Simulation summary

Within r2SCAN+U, magnesium chromium oxide (MgCr$_2$O$_4$) in Cmcm (remark: without scattering by spins) is found to have an average κ$_L$ at 600 K without isotope scattering (r2SCAN+U, phonon BTE) of 5.73 W/m·K.